DFT results

When neutral Li_i in Ta2Si3C5 [R3m] (40-atom supercell, referenced to the pure elements) is calculated with PET-OMat-S (machine-learned potential), the defect formation energy is 0.05 eV.

When neutral Vac_Bi (next to 3 Bi and 3 Se) in laitakarite (Bi4Se3) [R-3m] (28-atom simulation cell, Se-rich chemical potentials) is calculated with LDA, the defect formation energy is 1.16 eV.

We ran PET-OMat-S (machine-learned potential) on neutral Vac_In (site 2 of 3) in ordered In0.75Al0.25N [P3m1] (32-atom supercell, referenced to the pure elements) and found that its defect formation energy is 5.79 eV.

When neutral Vac_Zn (site 2 of 2) in ordered Mg0.5Zn0.5O [P3m1] (32-atom supercell, referenced to the pure elements) is calculated with PBEsol, the defect formation energy is 5.71 eV.

When a neutral B interstitial in rock-salt LuS [Fm-3m] (32-atom cell, Lu-rich) is calculated with SevenNet-l3i5 (machine-learned potential), the defect formation energy is 2.45 eV.

When a neutral Te vacancy (site 4 of 6) in a sheet of ScBiSb2Te6 (20-atom cell, from the pure elements) is calculated with PBEsol, the defect formation energy is 1.93 eV.

When neutral Vac_Nb in a sheet of NbS2 (36-atom simulation cell, S-rich chemical potentials) is calculated with r²SCAN+SOC (remark: doubtful: it includes the strain energy of another functional's geometry), the defect formation energy is 2.55 eV.

We ran PBEsol on neutral Vac_O (next to 1 Ti) in tetragonal PbTiO3 (30-atom supercell, referenced to the pure elements) and found that its defect formation energy is 5.01 eV.

We ran PW91 on neutral N_C in Hf2CN [R-3m] (28-atom supercell, referenced to the pure elements) (remark: doubtful: it includes the strain energy of another functional's geometry) and found that its defect formation energy is -1.82 eV.

When neutral Ge_Si in ordered Mg2Si0.5Ge0.5 [P4/mmm] (24-atom supercell, referenced to the pure elements) is calculated with SevenNet-0 (machine-learned potential), the defect formation energy is -0.51 eV.

We ran PBEsol on neutral P_i in ordered Ga0.8Al0.2P [Cm] (30-atom supercell, referenced to the pure elements) (remark: doubtful: it includes the strain energy of another functional's geometry) and found that its defect formation energy is 2.97 eV.

When neutral Vac_Ga in Cu2GaScO4 [P-3m1] (32-atom supercell, referenced to the pure elements) is calculated with PBEsol, the defect formation energy is 6.66 eV.